First-principles data

## Fe2CoNi (I-4m2)
DFT-PBE results
remark: doubtful: it includes the strain energy of another functional's geometry
formation enthalpy: 0.02 eV/atom

## Bi2Se2Te, 2D sheet
HSEsol results
calculated energy band gap: 1.60 eV

## ZrPb (Pnma)
DFT (LDA) results
cell volume per atom: 23.0 Å^3/atom

## SnSb2Te4, sheet, +3% uniaxial strain in its plane, at right angles to a shortest lattice vector
PBE0@PBE results
CBM depth below vacuum: 4.08 eV